{"compound": "orthorhombic Cu6Pd6La", "space_group": "#71", "method": "DFT-r2SCAN", "ε_1 at 633 nm": -4.5, "dielectric loss factor ε″ at 633 nm wavelength": 19}
{"compound": "hexagonal Ru12Sr2P7", "space_group": "#174", "method": "DFT-r2SCAN", "CIELAB lightness L*": 77, "CIE a*": 1, "CIE b*": 2, "C* (CIELAB color)": 3}